Computed values

InGaZnO4 in the amorphous state, O atom (neighbours Ga at 2.04 Å (which has 5 O), In at 2.08 Å (5 O), In at 2.09 Å (5 O), Zn at 2.26 Å (5 O); 2.48 Å from the defect) at interstitial H (charge -1; as H on metal; nearest metals Zn at 1.6 Å, Ga at 1.8 Å, Ga at 2.7 Å, In at 3.1 Å and Ga at 3.3 Å) / HSE06 ΔSCF on r²SCAN geometries (remark: not checked against measurements; a learned potential made the glass; usually not the lowest form at this charge; without the cell's charged background, about 0.2 eV higher per unit of positive charge) / O 1s core-level shift (CLS) from the mean O binding energy in the pristine film -0.37 eV